compound; space group; case; method; remark; result
Ca2TiO4; Pnma, orthorhombic; self-trapped hole; r2SCAN meta-GGA; -; "self-trapping energy EST 0.49 eV; Et − Ev 1.40 eV; lattice deformation energy 0.91 eV; activation energy for hopping 0.22 eV"
BaAgAs; P6_3/mmc, hexagonal; self-trapped electron; r2SCAN+rVV10; no self-trapped carrier was found; self-trapping energy EST 0.00 eV
rutile GeO2; P42/mnm; self-trapped hole; r2SCAN meta-GGA; -; "self-trapping energy EST 0.02 eV; Et − Ev 0.70 eV; lattice deformation energy 0.68 eV"
TaI2Cl3; P-1, triclinic; self-trapped electron; r2SCAN+rVV10; -; "self-trapping energy EST 0.10 eV; Ec − Et 0.24 eV; lattice deformation energy 0.14 eV"
scheelite LuNbO4; I41/a; self-trapped electron; r2SCAN meta-GGA; -; "self-trapping energy EST 0.67 eV; Ec − Et 1.54 eV; lattice deformation energy 0.87 eV; activation energy for hopping 0.25 eV"
SrGa2As2O7; R32, rhombohedral; self-trapped electron; r2SCAN meta-GGA; The perfect crystal gains by a distortion that a defect or a carrier set off in another calculation, so it is probably unstable at 0 K, and these numbers are for the undistorted form; "self-trapping energy EST 0.95 eV; Ec − Et 2.90 eV; lattice deformation energy 1.95 eV; activation energy for hopping 0.27 eV"
BaSiN2; Cmce, orthorhombic; self-trapped hole; r2SCAN meta-GGA; no self-trapped carrier was found; self-trapping energy EST 0.00 eV
rock-salt calcium selenide; Fm-3m, cubic; self-trapped electron; r2SCAN+rVV10; no self-trapped carrier was found; self-trapping energy EST 0.00 eV
tricadmium silicate; P4/nmm, tetragonal; self-trapped hole; r2SCAN meta-GGA; -; "self-trapping energy EST 0.40 eV; Et − Ev 1.26 eV; lattice deformation energy 0.86 eV; activation energy for hopping 0.07 eV"
SiB3; Imma; self-trapped hole; r2SCAN meta-GGA; no self-trapped carrier was found; self-trapping energy EST 0.00 eV
ZrOS; P213; self-trapped hole; r2SCAN meta-GGA; no self-trapped carrier was found; self-trapping energy EST 0.00 eV
berndtite (tin disulfide); P-3m1, trigonal; self-trapped hole; r2SCAN+rVV10; no self-trapped carrier was found; self-trapping energy EST 0.00 eV
CaHfS3; Pnma; self-trapped electron; r2SCAN meta-GGA; no self-trapped carrier was found; self-trapping energy EST 0.00 eV
Ba3Sb2S7; C2/c; self-trapped hole; r2SCAN+rVV10; -; "self-trapping energy EST 0.24 eV; Et − Ev 0.64 eV; lattice deformation energy 0.40 eV"
Hg6Si2O7; C2/m, monoclinic; self-trapped hole; r2SCAN meta-GGA; no self-trapped carrier was found; self-trapping energy EST 0.00 eV
MgPt3O6; Cmmm, orthorhombic; self-trapped hole; r2SCAN meta-GGA; no self-trapped carrier was found; self-trapping energy EST 0.00 eV
alpha-Bi2O2(SeO3); Aem2, orthorhombic; self-trapped electron; r2SCAN+rVV10; -; "self-trapping energy EST 0.44 eV; Ec − Et 2.59 eV; lattice deformation energy 2.15 eV; activation energy for hopping 0.44 eV"
Ge4Se3S; P-1, triclinic; self-trapped hole; r2SCAN+rVV10; no self-trapped carrier was found; self-trapping energy EST 0.00 eV
beta-platinum dioxide; -; self-trapped hole; r2SCAN meta-GGA; no self-trapped carrier was found; self-trapping energy EST 0.00 eV
Zn4Te3Se; P-43m, cubic; self-trapped hole; r2SCAN+rVV10; no self-trapped carrier was found; self-trapping energy EST 0.00 eV
chalcopyrite cadmium germanium arsenide; -; self-trapped hole; r2SCAN+rVV10; no self-trapped carrier was found; self-trapping energy EST 0.00 eV
C22H12N4; P-1, triclinic; self-trapped hole; r2SCAN+rVV10; -; "self-trapping energy EST 0.15 eV; Et − Ev 0.36 eV; lattice deformation energy 0.21 eV"
HgCd3Se4; P-43m; self-trapped electron; r2SCAN+rVV10; no self-trapped carrier was found; self-trapping energy EST 0.00 eV
LiTa3O8; C2/c; self-trapped electron; r2SCAN meta-GGA; -; "self-trapping energy EST 0.16 eV; Ec − Et 0.79 eV; lattice deformation energy 0.63 eV"